Computed values

[r2SCAN molecular dynamics] HBr/Si(100) at a coverage of 5.1 HBr per nm² (starting from the clean p(2×2) buckled-dimer surface), recoil ejection of SiH2 from the surface, 6.18 eV center-of-mass recoil of SiH2 along the outward normal, with its Si atom 2.05 Å below the highest atom and 2 Si-Si bonds to the substrate, cell area 1.18 nm², T = 0 K, one trajectory: normal kinetic energy of SiH2 at 8.63 fs = 5.21 eV, normal kinetic energy of SiH2 at 18.73 fs = 3.34 eV, normal kinetic energy of SiH2 at 31.42 fs = 1.63 eV, normal kinetic energy of SiH2 at 48.87 fs = 0.73 eV, normal kinetic energy of SiH2 at 75.27 fs = 0.46 eV, normal kinetic energy of SiH2 at 106.07 fs = 0.41 eV